According to r2SCAN meta-GGA, Ba2SnPbO6 in No. 87 has a hole effective mass (harmonic mean over directions) of 1.417 m_0.

According to MS2, CaMg2Sb2 in No. 164 (-1.5% isotropic strain within the (0001) plane) has an elastic strain energy of 3.982 meV atom⁻¹ and a mean biaxial stress (tension positive) of -1.554 GPa.